Task: estimate the DFT (r2SCAN) result for Au4CuMn [C2/m, no. 12].
Answer: mean Bader basin volume V_Bader of Mn 10.8 Å³, mean Bader basin volume V_Bader of Cu 11.5 Å³ and mean Bader basin volume V_Bader of Au 18.8 Å³

Task: estimate the DFT (r2SCAN) result for PtCoFe2N [P4/mmm, no. 123].
Answer: bare plasma frequency ω_pl 3.51 eV, root mean square (RMS) electron velocity on the Fermi surface 3.07 ×10⁵ m/s, resistivity–mean free path product (ρλ) 13.8 ×10⁻¹⁶ Ω m², minimum plasma frequency 3.33 eV, maximum plasma frequency 3.59 eV and electrical resistivity times electron mean free path (ρ·λ) for transport along the best axis 13.1 ×10⁻¹⁶ Ω m²

Task: estimate the DFT (r2SCAN) result for CrVNb6 [I4/mmm, no. 139].
Answer: magnetic moment per atom 0.01 μ_B/atom

Task: estimate the DFT (r2SCAN) result for ZnSc3C2 [P6_3/mmc, no. 194].
Answer: μ_Zn 0.07 μB

Task: estimate the DFT (r2SCAN) result for MnKSb [P4/nmm, no. 129].
Answer: mean-field critical temperature 808 K, Curie–Weiss temperature -1380 K and magnon energy bandwidth 89 meV

Task: estimate the r²SCAN+U+rVV10 result for AlCrCl6 [C2].
Answer: hole mass along the b-axis 3.1 m₀, hole effective mass m_h* at 16° from the (001) normal 3.3 m₀ and valence-band hole effective mass at an angle of 16° to a 8.8 m₀

Task: estimate the DFT (r2SCAN) result for Sr4B2O8 [P-1, no. 2].
Answer: elastic tensor component C11 74.7 GPa, elastic tensor component C12 47.1 GPa, elastic tensor component C13 36.3 GPa, elastic tensor component C22 138 GPa, elastic tensor component C23 57.1 GPa and elastic tensor component C33 116 GPa

Q: What does DFT (r2SCAN) give for Rh5LaAs2 [Immm, no. 71]?
A: The interband ε_2 at 3 eV is 14 and the interband ε_2 at 5 eV is 7.6.

Task: estimate the r²SCAN+U result for FrMoF6 [Immm].
Answer: number of electrons in occupied 4d states per Mo atom 3.1, centre of gravity of the occupied Mo 4d states with respect to the top of the valence band -5.41 eV, number of electrons in occupied 2p states per F atom 5.5 and centre of gravity of the occupied F 2p states with respect to the top of the valence band -4.25 eV

Task: estimate the hybrid DFT (HSE06) result for Zn2Cu10Sb4S13 [I-42m, no. 121].
Answer: calculated E_gap 1.53 eV

Task: estimate the DFT (r2SCAN) result for Y4GaC2Bi [P-6m2].
Answer: absorption cross section per unit volume of a small sphere in water from 400 to 700 nm 23 μm²/μm³ and absorption cross section per unit volume of a small sphere in water from 700 to 1350 nm 6.4 μm²/μm³

Q: What does r²SCAN+rVV10 give for AmLi3Br6 [C2, no. 5]?
A: The calculated minimum direct band gap is 0.55 eV and the calculated E_g^SOC is 0.39 eV.